Compound & Space group & Method & ⟨V_Bader⟩(Ba) [Å^3] & ⟨V_Bader⟩(Sn) [Å^3] \\
\hline
Ba3Sn4 & P42/mnm, no. 136 & r²SCAN & 31.6 & 42.5 \\